Computed values

* LiCaZn2 in F-43m, cubic: DFT (PBEsol) average volume per atom 18 A^3/atom